First-principles data

Task: estimate the PBEsol+U result for tetragonal Rb₂NbSeCl₅ (space group I4mm, #107) (remark: doubtful).
Answer: hole effective mass (harmonic mean over directions) 1.526 m_e

Q: What does PBEsol+D3(BJ) give for trigonal SrMg₂P₂O₈ (space group P3̄, #147) (remark: doubtful)?
A: The hole effective mass (harmonic mean over directions) is 4.771 m_e.

Q: What does LMBJ give for orthorhombic RbSr₂BiO₅ (space group Immm, #71) (remark: doubtful)?
A: The hole effective mass (harmonic mean over directions) is 3.797 m_e.

Task: estimate the r²SCAN+rVV10 result for monoclinic C₄H₉PO₄Te (space group Pc, #7).
Answer: hole effective mass (harmonic mean over directions) 1.405 m_e